First-principles data

* Mo4SnPN2 (space group P-6m2), on the lattice of Ti4SnPN2: HISS density of states N(E) averaged over approximately E_F ± 0.2 eV 0.352 states/eV per atom
* WMoSiGe₃ (space group Amm2, no. 38): r2SCAN meta-GGA density of states N(E) averaged over approximately E_F ± 0.2 eV 0.129 states/eV per atom, Drude plasma energy ħω_p averaged over directions 2.328 eV, orientation-averaged ρλ product 54.68 10⁻¹⁶ Ω m²
* EuGe2-type BaSi₂, ε_biax = -1.5% in the (112̄0) plane: SCAN+rVV10 density of states N(E) averaged over approximately E_F ± 0.2 eV 0.295 states/eV per atom
* Ta₂SiB (space group P6₃/mmc, no. 194): r2SCAN meta-GGA density of states N(E) averaged over approximately E_F ± 0.2 eV 0.381 states/eV per atom
* LaNi₂Si (space group R3̄m, no. 166): HSE06 hybrid DFT density of states N(E) averaged over approximately E_F ± 0.2 eV 0.459 states/eV per atom, mean Fermi velocity ⟨v_F⟩ 5.770 10⁵ m/s
* Y₂Ni₂GeSi (space group P6̄m2, no. 187), lattice parameters set to La₂Ni₂GeSi values: PBEsol+U density of states N(E) averaged over approximately E_F ± 0.2 eV 0.928 states/eV per atom
* PbSi₂CGe₂ (space group P3m1, no. 156), ε_biax = +3% in the (112̄0) plane: PBEsol+D3(BJ) density of states N(E) averaged over approximately E_F ± 0.2 eV 0.088 states/eV per atom, strain energy 19.50 meV atom⁻¹, avg. in-plane stress (+ = tension) 4.959 GPa
* ZrNi4Ag (space group F-43m): GGA-PBEsol density of states N(E) averaged over approximately E_F ± 0.2 eV 0.688 states/eV per atom, Drude plasma energy ħω_p averaged over directions 3.537 eV, orientation-averaged ρλ product 12.38 10⁻¹⁶ Ω m²
* B2 MnPd (space group Pm-3m), +2% biaxial strain in the (110) plane, other dimensions held: r2SCAN meta-GGA (remark: not the ground state) density of states N(E) averaged over approximately E_F ± 0.2 eV 0.515 states/eV per atom, spin polarisation of the electronic states near the Fermi level -44.17 %, maximum atom-resolved spin moment 4.293 μ_B, strain energy 9.878 meV atom⁻¹, avg. in-plane stress (+ = tension) 5.165 GPa; vs expt.: unstrained MnPd (CuAuI type, P4/mmm): ordered moment 4.4 μB (for Mn, 298 K, neutron diffraction)
* Zr₂Ir₃Cd₂ (space group R3̄m, no. 166): r2SCAN meta-GGA density of states N(E) averaged over approximately E_F ± 0.2 eV 0.473 states/eV per atom
* TiVC (space group Cm, no. 8): LAK density of states N(E) averaged over approximately E_F ± 0.2 eV 0.781 states/eV per atom
* Co₂Fe (space group C2/c, no. 15): GGA-PBEsol density of states N(E) averaged over approximately E_F ± 0.2 eV 1.118 states/eV per atom, spin polarisation of the electronic states near the Fermi level -46.71 %, maximum atom-resolved spin moment 2.515 μ_B
* SrHfPd₂ (space group P4/mmm, no. 123): r²SCAN+rVV10 density of states N(E) averaged over approximately E_F ± 0.2 eV 0.567 states/eV per atom, mean Fermi velocity ⟨v_F⟩ 4.718 10⁵ m/s
* rock-salt InSe (space group Fm3̄m, no. 225), ε_biax = +1.5% in the (001) plane: PBEsol+SOC density of states N(E) averaged over approximately E_F ± 0.2 eV 0.480 states/eV per atom, mean Fermi velocity ⟨v_F⟩ 8.563 10⁵ m/s
* Zr₂HfN (space group P6₃/mmc, no. 194): HSEsol density of states N(E) averaged over approximately E_F ± 0.2 eV 0.635 states/eV per atom
* Ni3N (space group P-6m2), on the lattice of Mn3N: GGA-PBEsol density of states N(E) averaged over approximately E_F ± 0.2 eV 0.842 states/eV per atom, mean Fermi velocity ⟨v_F⟩ 2.180 10⁵ m/s, spin polarisation of the electronic states near the Fermi level -37.87 %, maximum atom-resolved spin moment 0.507 μ_B
* Ag₃CuAl₄ (space group P4/mmm, no. 123): TM density of states N(E) averaged over approximately E_F ± 0.2 eV 0.365 states/eV per atom
* B19′ NiTi: r2SCAN meta-GGA density of states N(E) averaged over approximately E_F ± 0.2 eV 0.502 states/eV per atom, mean Fermi velocity ⟨v_F⟩ 2.706 10⁵ m/s
* V₃N (space group P6₃22, no. 182): r2SCAN meta-GGA density of states N(E) averaged over approximately E_F ± 0.2 eV 1.105 states/eV per atom
* Si₃C₂Ge (space group Imm2, no. 44): r2SCAN meta-GGA density of states N(E) averaged over approximately E_F ± 0.2 eV 0.128 states/eV per atom
* Au₄SnSb (space group C2/m, no. 12): OFR2 density of states N(E) averaged over approximately E_F ± 0.2 eV 0.413 states/eV per atom
* Ti₃Mo₂ (space group I4/mmm, no. 139): GGA-PBEsol density of states N(E) averaged over approximately E_F ± 0.2 eV 1.614 states/eV per atom, c11 225.9 GPa, c12 116.8 GPa, c13 125.4 GPa, c33 197.3 GPa, c44 -12.76 GPa
* LaGaZn (space group C2/m): r²SCAN+D4+SOC density of states N(E) averaged over approximately E_F ± 0.2 eV 0.392 states/eV per atom
* PdAg (space group Pm3̄m, no. 221): DFT-LDA (remark: doubtful: the average over energy may be far from the value at the Fermi level itself, and can even change the other way) density of states N(E) averaged over approximately E_F ± 0.2 eV 0.722 states/eV per atom
* SrCaNiGa (space group R3m, no. 160): optB86b-vdW density of states N(E) averaged over approximately E_F ± 0.2 eV 0.865 states/eV per atom, mean Fermi velocity ⟨v_F⟩ 3.788 10⁵ m/s
* Y₃Au₂Ga (space group P4/mmm, no. 123), +0.75% [100] uniaxial strain: DFT-LDA density of states N(E) averaged over approximately E_F ± 0.2 eV 0.610 states/eV per atom, strain energy 0.321 meV atom⁻¹, uniaxial stress (+ tensile, − compressive) 0.559 GPa
* Nb₂Ta₃ (space group C2/m, no. 12): r²SCAN+SOC density of states N(E) averaged over approximately E_F ± 0.2 eV 1.349 states/eV per atom
* Sn3InO (space group Pm-3m), +2% biaxial strain in the (001) plane: DFT-LDA density of states N(E) averaged over approximately E_F ± 0.2 eV 0.395 states/eV per atom, strain energy 6.450 meV atom⁻¹, avg. in-plane stress (+ = tension) 2.370 GPa
* AuPt₃ (space group Pmmm, no. 47), lattice parameters set to RhPt₃ values: PBEsol+SOC density of states N(E) averaged over approximately E_F ± 0.2 eV 1.126 states/eV per atom, mean Fermi velocity ⟨v_F⟩ 3.301 10⁵ m/s
* ZrRuRhGa (space group F-43m): TPSS density of states N(E) averaged over approximately E_F ± 0.2 eV 0.095 states/eV per atom
* δ′-NbN (space group P6₃/mmc, no. 194), -1.5% [11̄00] uniaxial strain: DFT-LDA density of states N(E) averaged over approximately E_F ± 0.2 eV 0.205 states/eV per atom, mean Fermi velocity ⟨v_F⟩ 4.598 10⁵ m/s, strain energy 3.851 meV atom⁻¹, uniaxial stress (+ tensile, − compressive) -7.947 GPa
* PdPtNi2Ge2 (space group P4mm): rSCAN density of states N(E) averaged over approximately E_F ± 0.2 eV 0.182 states/eV per atom